Sr2LaTe3 [I4/mmm] was studied in DFT-r2SCAN, where its V/N equals 36 Å³/atom.

Within rev-vdW-DF2, Rb2Cu2GeS4 [C222, no. 21] is found to have a V/N of 25 Å³/atom.

Cs3AuO [R3c] was studied in DFT-r2SCAN, where its electronic dielectric permittivity ε_el (r2SCAN meta-GGA) equals 4.15.

Within r2SCAN+rVV10, cinnabar-type HgSe [P3221] is found to have a mean effective mass m* of the heavier charge carrier of 1.47 m_0.